First-principles data

crystal	space group	system	theory	remark	result
cobalt aluminide	#221	oxygen trapped by the cobalt vacancy, O with 1 Co and 4 Al neighbors, including Co vacancy formation, chemical potentials from gaseous O2 for O and the pure element for Co	PBEsol on rescaled r2SCAN geometries	not checked against measurements; run without spin, though r2SCAN would give the crystal moments	solution energy without ZPE correction -0.92 eV; dissolution energy with r2SCAN zero-point correction -0.89 eV
a-Si4O5N2	-	one He atom, lowest-energy interstitial site of one cell, centre 2.92 Å from the nearest pristine host atom, shortest contact with the host He···O 2.93 Å	r2SCAN on r2SCAN+rVV10 geometries	not checked against measurements; a learned potential made the glass	incorporation energy relative to the isolated gas species (negative if bound) 0.00 eV
an extra La atom in amorphous SiOₓ with x = 1.5	-	charge +2, Fermi level at mid-gap, mean over cells' lowest sites	r2SCAN+rVV10 on r2SCAN geometries	not checked against measurements; the glass is a bond-switching model; the glass settled further in some cells	E_sol (ref. bulk La) 0.66 eV; incorporation energy relative to an isolated La atom -3.56 eV
SiO2 (amorphous, low density)	-	one CH4 molecule, lowest-energy interstitial site of one cell, centre 3.25 Å from the nearest pristine host atom, shortest contact with the host H···O 2.67 Å	rev-vdW-DF2 on r2SCAN+rVV10 geometries	not checked against measurements; the glass is a bond-switching model	incorporation energy relative to the isolated gas species (negative if bound) -0.24 eV
a-Al2O3	-	one N2 molecule, lowest-energy interstitial site of one cell, centre 1.64 Å from the nearest pristine host atom, shortest contact with the host N···Al 2.45 Å	rev-vdW-DF2 on r2SCAN+rVV10 geometries	not checked against measurements; a learned potential made the glass; bonds of the glass change; for the intact gas, which may also react with the glass	incorporation energy relative to the isolated gas species (negative if bound) 1.01 eV
added Sn atom in a-SiO2	-	charge state +2, EF at midgap, averaged over the lowest-energy site of each cell	r2SCAN+rVV10 on r2SCAN geometries	not checked against measurements; a learned potential made the glass	E_sol (ref. bulk Sn) 2.59 eV; incorporation energy relative to an isolated Sn atom -0.80 eV
Al3Sc	Pm-3m	S trapped at a vacancy of Sc, S next to 4 Al and 1 Sc, including the vacancy's formation, S taken from S2 gas, removed Sc referred to the pure element	PBEsol on rescaled r2SCAN geometries	not checked against measurements	solution energy without ZPE correction 1.75 eV; dissolution energy with r2SCAN zero-point correction 1.77 eV
added Ag atom in a-Ta36Si14N50	-	geometry-optimized from the largest cavities, site average	RPBE on r2SCAN geometries	not checked against measurements; a learned potential made the glass; the glass settled further at some sites	E_sol (ref. bulk Ag) 1.68 eV
Ta2AlC	#194	ruthenium in an interstitial position	DFT-r2SCAN	not checked against measurements	dissolution energy of Ru, referenced to bulk Ru 1.33 eV
added Bi atom in a-Pd78Cu6Si16	-	geometry-optimized from the largest cavities, site average	DFT-r2SCAN	not checked against measurements; a learned potential made the glass	E_sol (ref. bulk Bi) 0.05 eV; saddle-point solution energy of the lowest-barrier hop vs. bulk Bi 1.02 eV
added Mo atom in a-Si2N2O	-	charge state +1, EF at midgap, averaged over the lowest-energy site of each cell	DD-PBE0 on r2SCAN geometries	not checked against measurements; a learned potential made the glass; the guest binds to a flaw of the glass in some cells; the glass settled further in some cells	incorporation energy relative to an isolated Mo atom -2.36 eV
molybdenum	#229	S at a vacancy trap site, S neighboring 13 Mo, incl. vacancy formation, μ_S from H2S with H2 as product	DFT-r2SCAN	not checked against measurements	solution energy without ZPE correction 1.61 eV; zero-point-corrected energy of solution ΔE_sol 1.50 eV